Computed values

crystal; symmetry; case; method; result
LiZr3Te6; P-31m, trigonal; spin-orbit: if heavy; the Boltzmann equation for a metal (on r²SCAN's electron-phonon coupling, with PBEsol's spin-orbit correction); "resistivity due to phonon scattering at 300 K, calculated with the r2SCAN functional and any correction for spin-orbit interaction 82.18 μΩ cm; electrical resistivity due to phonon scattering at 300 K along the least resistive direction 59.61 μΩ cm; electrical resistivity anisotropy ratio (max/min) 5.69; electron MFP at 300 K (r²SCAN, incl. SOC correction if any) 4.3 nm; electron transport relaxation time τ_tr at 300 K (Drude model, r2SCAN, incl. any SOC correction) 9.1 fs; ρ(300 K) for 8 nm × 8 nm wire (r2SCAN, SOC-corrected where applicable) 82.2 μΩ cm"
Sr2Pd2Cd; Immm, orthorhombic; spin-orbit: if heavy; phonons alone in r²SCAN, at 300 K; "resistivity due to phonon scattering at 300 K, calculated with the r2SCAN functional and any correction for spin-orbit interaction 11.60 μΩ cm; electron MFP at 300 K (r²SCAN, incl. SOC correction if any) 14.4 nm"
Ti8C3N4; C2/m, monoclinic; spin-orbit: if heavy; phonons alone in r²SCAN, at 300 K; "resistivity due to phonon scattering at 300 K, calculated with the r2SCAN functional and any correction for spin-orbit interaction 21.31 μΩ cm; electron MFP at 300 K (r²SCAN, incl. SOC correction if any) 8.5 nm"
ScSe; P63/mmc; spin-orbit: if heavy; phonons alone in r²SCAN, at 300 K; "resistivity due to phonon scattering at 300 K, calculated with the r2SCAN functional and any correction for spin-orbit interaction 34.33 μΩ cm; electron MFP at 300 K (r²SCAN, incl. SOC correction if any) 5.1 nm"
Th2Cu2Sn; P4/mbm, tetragonal; spin-orbit: if heavy; the Boltzmann equation for a metal (on r²SCAN's electron-phonon coupling, with PBEsol's spin-orbit correction); "resistivity due to phonon scattering at 300 K, calculated with the r2SCAN functional and any correction for spin-orbit interaction 53.19 μΩ cm; electrical resistivity due to phonon scattering at 300 K along the least resistive direction 46.76 μΩ cm; electrical resistivity anisotropy ratio (max/min) 1.57; electron MFP at 300 K (r²SCAN, incl. SOC correction if any) 4.3 nm; electron transport relaxation time τ_tr at 300 K (Drude model, r2SCAN, incl. any SOC correction) 8.8 fs; ρ(300 K) for 8 nm × 8 nm wire (r2SCAN, SOC-corrected where applicable) 73.3 μΩ cm"
Ti4N5; C2/m, monoclinic; spin-orbit: if heavy; phonons alone in r²SCAN, at 300 K; "resistivity due to phonon scattering at 300 K, calculated with the r2SCAN functional and any correction for spin-orbit interaction 56.14 μΩ cm; electron MFP at 300 K (r²SCAN, incl. SOC correction if any) 4.4 nm"
Pd2Zn; Pnma; spin-orbit: if heavy; phonons alone in r²SCAN, at 300 K; "resistivity due to phonon scattering at 300 K, calculated with the r2SCAN functional and any correction for spin-orbit interaction 5.95 μΩ cm; electron MFP at 300 K (r²SCAN, incl. SOC correction if any) 31.9 nm"
Sc4Bi3Se; R-3m; spin-orbit: if heavy; the Boltzmann equation for a metal (on r²SCAN's electron-phonon coupling, with PBEsol's spin-orbit correction); "resistivity due to phonon scattering at 300 K, calculated with the r2SCAN functional and any correction for spin-orbit interaction 63.23 μΩ cm; electrical resistivity due to phonon scattering at 300 K along the least resistive direction 50.14 μΩ cm; electrical resistivity anisotropy ratio (max/min) 2.64; electron MFP at 300 K (r²SCAN, incl. SOC correction if any) 5.4 nm; electron transport relaxation time τ_tr at 300 K (Drude model, r2SCAN, incl. any SOC correction) 11.6 fs; ρ(300 K) for 8 nm × 8 nm wire (r2SCAN, SOC-corrected where applicable) 77.1 μΩ cm"